Simulation summary

According to G₀W₀@r2SCAN, Ag1 Ga1 Se4 Sn1 (space group I-4) has a minimum direct G0W0 band gap (r2SCAN starting point) of 1.98 eV and a lowest direct bandgap relative to the fundamental bandgap (one-shot GW from r2SCAN) of 0.00 eV. At the G₀W₀@r2SCAN level, Ca1 La1 Li1 N2 (space group P3m1) shows a minimum direct G0W0 band gap (r2SCAN starting point) of 2.67 eV and a lowest direct bandgap relative to the fundamental bandgap (one-shot GW from r2SCAN) of 0.00 eV. At the G₀W₀@r2SCAN level, Se5 Te1 (space group P2) (start: r²SCAN) shows a minimum direct G0W0 band gap (r2SCAN starting point) of 0.84 eV and a lowest direct bandgap relative to the fundamental bandgap (one-shot GW from r2SCAN) of 0.03 eV. At the G₀W₀@r2SCAN level, Nb1 O6 Ra2 Y1 (space group Fm-3m) shows a minimum direct G0W0 band gap (r2SCAN starting point) of 4.88 eV and a lowest direct bandgap relative to the fundamental bandgap (one-shot GW from r2SCAN) of 0.03 eV. At the G₀W₀@r2SCAN level, Ca5 Mg1 P4 (space group P21/m) (start: r²SCAN) shows a minimum direct G0W0 band gap (r2SCAN starting point) of 2.36 eV and a lowest direct bandgap relative to the fundamental bandgap (one-shot GW from r2SCAN) of 0.00 eV. At the G₀W₀@r2SCAN level, Ba1 C1 Cs1 F1 O3 (space group P-6m2) shows a minimum direct G0W0 band gap (r2SCAN starting point) of 7.29 eV and a lowest direct bandgap relative to the fundamental bandgap (one-shot GW from r2SCAN) of 0.00 eV. According to G₀W₀@r2SCAN, dirubidium tungstate (Rb2WO4) (space group Fd-3m) has a minimum direct G0W0 band gap (r2SCAN starting point) of 7.43 eV and a lowest direct bandgap relative to the fundamental bandgap (one-shot GW from r2SCAN) of 0.18 eV. At the G₀W₀@r2SCAN level, Cs2 P3 (space group Fmmm) (start: r²SCAN) shows a minimum direct G0W0 band gap (r2SCAN starting point) of 2.05 eV and a lowest direct bandgap relative to the fundamental bandgap (one-shot GW from r2SCAN) of 0.00 eV. At the G₀W₀@r2SCAN level, YInS2 (space group R-3m) (start: r²SCAN) shows a minimum direct G0W0 band gap (r2SCAN starting point) of 3.22 eV and a lowest direct bandgap relative to the fundamental bandgap (one-shot GW from r2SCAN) of 1.29 eV. According to G₀W₀@r2SCAN, rubidium hydroxide (RbOH) (space group Cmc21) has a minimum direct G0W0 band gap (r2SCAN starting point) of 6.80 eV and a lowest direct bandgap relative to the fundamental bandgap (one-shot GW from r2SCAN) of 0.00 eV. At the G₀W₀@r2SCAN level, O3 Sn1 Ti1 (space group P-31m) (start: r²SCAN) shows a minimum direct G0W0 band gap (r2SCAN starting point) of 4.38 eV and a lowest direct bandgap relative to the fundamental bandgap (one-shot GW from r2SCAN) of 0.34 eV. At the G₀W₀@r2SCAN level, Ba1 H7 Na1 Os1 (space group C2221) shows a minimum direct G0W0 band gap (r2SCAN starting point) of 4.75 eV and a lowest direct bandgap relative to the fundamental bandgap (one-shot GW from r2SCAN) of 0.01 eV.